## clean (100)-oriented MgO surface, surface Mg atom (bonded to 5 O, and to Cl of the adsorbate; 0.1 Å above the adsorbate-free surface's top heavy atom; one of 4 alike) beside intact adsorbed TiCl4, 0.71 nm⁻² coverage
HSE06 ΔSCF on r2SCAN+rVV10 geometries results
remark: its lab check passed, but had no case like this; its calibration, in a metal, may not carry over; a bond of the surface opens
core-level Mg 2p3/2 binding energy (from the vacuum level of the adsorbate-free surface, calibrated to one measured line): 54.08 eV

## 2H-molybdenum(IV) telluride in P6_3/mmc, #194, hydrogen-on-tellurium substitution (H_Te)
r2SCAN+rVV10 results
remark: this charge state isn't settled
Bader charge of the H atom (defect charge -1): -0.43 e